Task: estimate the harmonic transition-state theory on optB88-vdW//rev-vdW-DF2 result for the reaction Ni(PF3)4* → Ni(PF3)3* + PF3* on Si-terminated NiSi2(111) (remark: the same calculation in rev-vdW-DF2 missed its lab check on barriers; only an estimate, as no saddle converged).
Answer: log10 of the forward rate constant in s⁻¹ (200 °C) 0.2, log10 of the forward rate constant in s⁻¹ (300 °C) 2.5, log10 of the forward rate constant in s⁻¹ (400 °C) 4.0, log10 of the backward rate constant in s⁻¹ (300 °C, per site at unit coverages) 0.5 and log10 of the reaction probability per collision from the gas (300 °C) -9.6

Q: What does harmonic transition-state theory on r²SCAN+rVV10//rev-vdW-DF2 give for the reaction chain-C6* → 2 CCC* on Ru/Si-terminated CsCl-type RuSi(110) (chain-C6: a chain of bare carbon atoms) (remark: the same calculation in rev-vdW-DF2 missed its lab check on barriers)?
A: The log10 of the forward rate constant in s⁻¹ (200 °C) is -2.7, the log10 of the forward rate constant in s⁻¹ (300 °C) is 0.0, the log10 of the forward rate constant in s⁻¹ (400 °C) is 1.9 and the log10 of the backward rate constant in s⁻¹ (300 °C, per site at unit coverages) is 4.8.

Task: estimate the harmonic transition-state theory on rev-vdW-DF2 result for the reaction Al(N(CH3)2)3* + Ta(CH3)3Cl2* → Al(N(CH3)2)3Cl* + Ta(CH3)3Cl* on Al-terminated Al3Ta(110) (remark: this method missed its lab check on barriers; an adsorbed state has a lower form, perhaps behind a barrier).
Answer: log10 of the forward rate constant in s⁻¹ (200 °C, per site at unit coverages) 4.9, log10 of the forward rate constant in s⁻¹ (300 °C, per site at unit coverages) 5.8 and log10 of the forward rate constant in s⁻¹ (400 °C, per site at unit coverages) 6.4

Task: estimate the harmonic transition-state theory on RPBE//rev-vdW-DF2 result for dissociation of adsorbed Ni(CH2CHCH2)2 into adsorbed Ni(CH2CHCH2)(CH2CCH2) and an adsorbed H atom on Ni-terminated δ-Ni2Si(100) (axes b < a < c).
Answer: log10 of the forward rate constant in s⁻¹ (200 °C) 4.2, log10 of the forward rate constant in s⁻¹ (300 °C) 5.8, log10 of the forward rate constant in s⁻¹ (400 °C) 6.9, log10 of the backward rate constant in s⁻¹ (300 °C, per site at unit coverages) 5.8 and log10 of the reaction probability per collision from the gas (300 °C) -2.2

Task: estimate the harmonic transition-state theory on optB88-vdW//rev-vdW-DF2 result for RhCl(CO)(ads) → RhCl(ads) + CO(ads) on RhSi(011) with Si termination, MnP structure type, axes b < a < c (remark: the same calculation in rev-vdW-DF2 missed its lab check on barriers; the barrier may be far too high, as the path may not begin at the reactant's lowest pose).
Answer: log10 of the forward rate constant in s⁻¹ (200 °C) 2.9, log10 of the forward rate constant in s⁻¹ (300 °C) 4.6, log10 of the forward rate constant in s⁻¹ (400 °C) 5.8 and log10 of the backward rate constant in s⁻¹ (300 °C, per site at unit coverages) 10.0

Task: estimate the harmonic transition-state theory on r²SCAN+rVV10//rev-vdW-DF2 result for the surface reaction BHOC(CF3)(CHC(CF3)(O))(ads) → hfac(ads) + BH(ads) on Ir(111) (hfac: hexafluoroacetylacetonate) (remark: the same calculation in rev-vdW-DF2 missed its lab check on barriers).
Answer: log10 of the forward rate constant in s⁻¹ (200 °C) 3.8, log10 of the forward rate constant in s⁻¹ (300 °C) 5.3, log10 of the forward rate constant in s⁻¹ (400 °C) 6.4 and log10 of the backward rate constant in s⁻¹ (300 °C, per site at unit coverages) 4.8

Task: estimate the harmonic transition-state theory on optB88-vdW//rev-vdW-DF2 result for the reaction Ni(EtCp)* → Ni* + (EtCp)* on Ni/Si-terminated NiSi(111) (remark: the same calculation in rev-vdW-DF2 missed its lab check on barriers; the saddle has no imaginary mode on a rigid slab; DFT didn't follow the whole path).
Answer: log10 of the forward rate constant in s⁻¹ (200 °C) 2.0, log10 of the forward rate constant in s⁻¹ (300 °C) 3.9, log10 of the forward rate constant in s⁻¹ (400 °C) 5.2 and log10 of the backward rate constant in s⁻¹ (300 °C, per site at unit coverages) 2.7

Q: What does harmonic transition-state theory on RPBE//rev-vdW-DF2 give for the reaction Ru(EtCp)2* → Ru(EtCp)* + (EtCp)* on Ru(0001) precovered with 7.5 O per nm² (slab cell with a surface area of 1.59 nm²) (remark: DFT didn't follow the whole path; may be too fast, as any rise to the separated fragments isn't counted; the reactant is unbound in this method, so this means little)?
A: The log10 of the forward rate constant in s⁻¹ (200 °C) is -5.2, the log10 of the forward rate constant in s⁻¹ (300 °C) is -2.0 and the log10 of the forward rate constant in s⁻¹ (400 °C) is 0.3.

Task: estimate the harmonic transition-state theory on optB88-vdW//rev-vdW-DF2 result for the reaction MoCl5* + Si* → MoCl4* + SiCl* on Si-terminated hexagonal MoSi2(10-11) (remark: the same calculation in rev-vdW-DF2 missed its lab check on barriers; the surface itself rearranges).
Answer: log10 of the forward rate constant in s⁻¹ (200 °C, per site at unit coverages) 1.3, log10 of the forward rate constant in s⁻¹ (300 °C, per site at unit coverages) 3.4, log10 of the forward rate constant in s⁻¹ (400 °C, per site at unit coverages) 4.8 and log10 of the backward rate constant in s⁻¹ (300 °C, per site at unit coverages) -1.2

Task: estimate the harmonic transition-state theory on optB88-vdW//rev-vdW-DF2 result for ZnCl2* dissociation to ZnCl* + Cl* at the (0001) surface of cobalt (remark: the same calculation in rev-vdW-DF2 missed its lab check on barriers; the saddle is mainly another motion than the bond's breaking; further bonds break past the saddle).
Answer: log10 of the forward rate constant in s⁻¹ (200 °C) 12.1, log10 of the forward rate constant in s⁻¹ (300 °C) 12.1, log10 of the forward rate constant in s⁻¹ (400 °C) 12.1, log10 of the backward rate constant in s⁻¹ (300 °C, per site at unit coverages) 7.0 and log10 of the reaction probability per collision from the gas (300 °C) 0.0

Q: What does harmonic transition-state theory on RPBE//rev-vdW-DF2 give for the step in which adsorbed TiF4 and adsorbed AlCl3 react to give adsorbed AlCl3F and adsorbed TiF3 on Al-terminated Al3Ti(110)?
A: The log10 of the forward rate constant in s⁻¹ (200 °C, per site at unit coverages) is 1.8, the log10 of the forward rate constant in s⁻¹ (300 °C, per site at unit coverages) is 3.8, the log10 of the forward rate constant in s⁻¹ (400 °C, per site at unit coverages) is 5.1 and the log10 of the backward rate constant in s⁻¹ (300 °C, per site at unit coverages) is 11.6.

Task: estimate the harmonic transition-state theory on r²SCAN+rVV10//rev-vdW-DF2 result for the reaction Ir(C2H4)2(Cp)* → Ir(C2H4)2* + (Cp)* on Al/Ir-terminated IrAl(110) (remark: the same calculation in rev-vdW-DF2 missed its lab check on barriers; the path may rise further; a lower path, on which other bonds change too, may exist; only an estimate, as no saddle converged).
Answer: log10 of the forward rate constant in s⁻¹ (200 °C) -2.0, log10 of the forward rate constant in s⁻¹ (300 °C) 0.4, log10 of the forward rate constant in s⁻¹ (400 °C) 2.1, log10 of the backward rate constant in s⁻¹ (300 °C, per site at unit coverages) -18.4 and log10 of the reaction probability per collision from the gas (300 °C) -10.2